With r2SCAN, we obtain for ZnHg2CdTe4 (space group Pmm2, #25) a lattice parameter along the a axis of 4.560 Å, a b-axis lattice constant of 9.142 Å, a lattice parameter c of 6.440 Å, a density ρ of 6.739 g/cc and a nearest-neighbor distance averaged over all atoms of 2.744 Å. With r2SCAN, we obtain for langasite-type Ca3Al3Si2NbO14 a lattice parameter along the a axis of 8.010 Å, a lattice parameter c of 4.912 Å, a density ρ of 3.494 g/cc, a nearest-neighbor distance averaged over all atoms of 1.790 Å and an average distance from Al to its 4 nearest neighbors of 1.770 Å.